First-principles data

Formula	Space group	System	Theory	Remark	Result
CdSnHg2Se4	Pmmm	-4.5% biaxial strain in the (001) plane, other dimensions held	vdW-DF-cx	doubtful: the k-mesh, or the interpolation on it, may be too coarse	density of states within about 0.2 eV of the Fermi level 0.179 states/eV per atom
TiAgAl2	Fm-3m	-	SCAN	-	density of states within about 0.2 eV of the Fermi level 0.581 states/eV per atom; mean Fermi velocity 4.439 10⁵ m/s; spin polarisation near the Fermi level 26.13 %; largest spin moment on one atom 1.070 μB
orthorhombic TiSi	Cmmm, no. 65	-	optB86b-vdW	-	density of states within about 0.2 eV of the Fermi level 0.563 states/eV per atom; mean Fermi velocity 4.299 10⁵ m/s
cubic TiC	-	-0.75% biaxial strain in the (001) plane	GGA-PBE	-	density of states within about 0.2 eV of the Fermi level 0.149 states/eV per atom; energy relative to the unstrained cell 2.071 meV/atom; mean in-plane stress, positive in tension -4.490 GPa
hexagonal Sc4CdPb	P-6m2, no. 187	+3% uniaxial strain along [1-100], other dimensions held	GGA-PBEsol	-	density of states within about 0.2 eV of the Fermi level 1.369 states/eV per atom; energy relative to the unstrained cell 6.438 meV/atom; uniaxial stress, positive in tension 3.220 GPa
cubic Ta6AgAl	Pm-3, no. 200	-	LDA	-	density of states within about 0.2 eV of the Fermi level 1.383 states/eV per atom
Li3SbTe4	Pm-3m	-	GGA-PBEsol	doubtful	density of states within about 0.2 eV of the Fermi level 0.582 states/eV per atom
B2 ScCd	Pm-3m, no. 221	-	r²SCAN	-	density of states within about 0.2 eV of the Fermi level 0.827 states/eV per atom; mean Fermi velocity 4.171 10⁵ m/s; shear modulus (Hill average) 37.09 GPa; Young's modulus (Hill average) 95.32 GPa; elastic constant C11 95.67 GPa; elastic constant C12 63.03 GPa
cubic CaIn	Pm-3m, no. 221	+1% uniaxial strain along [111]	GGA-PBE	-	density of states within about 0.2 eV of the Fermi level 0.502 states/eV per atom; mean Fermi velocity 8.740 10⁵ m/s; energy relative to the unstrained cell 0.594 meV/atom; uniaxial stress, positive in tension 0.718 GPa
cubic AgAu2Sn	F-43m, no. 216	-	LDA	-	density of states within about 0.2 eV of the Fermi level 0.258 states/eV per atom; mean Fermi velocity 9.404 10⁵ m/s
Ba2PbSnO6	P4/mmm	+1% uniaxial strain along [110]	r²SCAN	doubtful: the average over energy may be far from the value at the Fermi level itself, and can even change the other way	density of states within about 0.2 eV of the Fermi level 0.194 states/eV per atom
As3Al2N2P3	R3m	at 2.5 GPa	GGA-PBE	-	density of states within about 0.2 eV of the Fermi level 0.168 states/eV per atom